Simulation summary

At the DFT (LDA) level, the (11-20) surface of Cd4HgSe5 [R3m] (6.5 Å film) shows an E_vac − E_CBM of 4.45 eV.
According to hybrid DFT (HSE06), the Al2AsSb(010) surface [Pmc2_1] (thickness t = 14.4 Å) has an E_vac − E_CBM of 3.91 eV.
At the r²SCAN+D3(BJ)-ATM level, a sheet of Pt4S3Se5 [Cm] (2 layers) (remark: doubtful) shows an E_vac − E_CBM of 4.29 eV.
At the hybrid DFT (HSE06) level, an atomically thin sheet of InGa5TeSe5 (remark: doubtful) shows an E_vac − E_CBM of 3.55 eV.